Computed values

[DFT (r2SCAN)] Ag1 Se1 Y2 (Cmcm): average volume per atom = 24.5 Å3/atom
[r2SCAN+D3(BJ)-ATM] B1 Ga4 N1 P4 (Cm): hole effective mass (harmonic mean over directions) = 0.256 m_0
[DFT (r2SCAN)] As2 Ga5 P3 (Cm), Ge-on-As substitution (Ge_As) (site 2 of 2), 1 in 6: unit-cell edge length a = 13.03 Å, length of lattice vector b = 3.894 Å, lattice parameter c = 9.601 Å, average distance from the dopant site to its 4 nearest neighbors = 2.414 Å, volumetric strain based on volume per atom = 0.103 %
[DFT (r2SCAN)] Mo1 Nb4 (110) (I4/m), 20.6 Å film: electron work function = 3.68 eV
[DFT (LDA)] Bi1 Rb3, (110) film, about 10 Å thick, with K for the outermost Rb (remark: doubtful): electron work function = 2.97 eV
[DFT (r2SCAN)] O6 Sb1 Te1 Tl1 (11-20) (P312), 5.3 Å film: CBM depth below vacuum = 4.15 eV
[EV93] Au2 Ba1 (110) (I4₁/amd), 6.3 Å film: electron work function = 2.41 eV
[HSEsol] Nb (Fd-3m): density of states N(E) averaged over approximately E_F ± 0.2 eV = 0.830 states/eV per atom
[hybrid DFT (HSE06)] Cd2 O1 Se1 (I-42d): average volume per atom = 21.6 Å3/atom
[hybrid DFT (HSE06)] Al5 P1 Ru6 (001) (Immm), 18.8 Å film: density of states N(E) averaged over approximately E_F ± 0.2 eV = 0.438 states/eV per atom
[hybrid DFT (HSE06)] P3 S1 Sc8 Te3 (R-3m), neutral Sc-site vacancy (V_Sc) (5-fold site), 30-atom cell, from the pure elements (remark: doubtful: it includes the strain energy of another functional's geometry): formation energy = 2.07 eV
[PET-MAD-S 1.6 (machine-learned potential)] Al1 As1 (P4₂/mnm), Se-on-As substitution (Se_As), 1 in 16: substitution energy E_sub = -0.49 eV
[r2SCAN+SOC] Ag1 Ca1 Cu1 Y1 (F-43m): density of states N(E) averaged over approximately E_F ± 0.4 eV = 0.670 states/eV per atom
[DFT (PBEsol)] Ag2 Mg1 S1 Se3 Si1 (010) (Cm), 12.2 Å film: CBM depth below vacuum = 4.29 eV
[LAK] Pd9 Sb2 Zr1 (P4/mmm), neutral Pd-site vacancy (V_Pd) (site 1 of 4), 24-atom cell: density of states N(E) averaged over approximately E_F ± 0.4 eV = 0.459 states/eV per atom
[hybrid DFT (HSE06)] As1 Au1 C2 Mn4 (11-20) (P-6m2), 7.4 Å film: density of states N(E) averaged over approximately E_F ± 0.2 eV = 0.281 states/eV per atom, near-E_F spin polarization = 2.27 %, largest local spin magnetic moment μ_spin = 3.762 Bohr magnetons